Simulation summary

We ran r2SCAN+rVV10 on tetragonal GeO2 (face: (1 0 1), rich: Ge) and found that its E_surf of the energetically preferred (101) termination in the Ge-rich limit is 0.64 J/m2.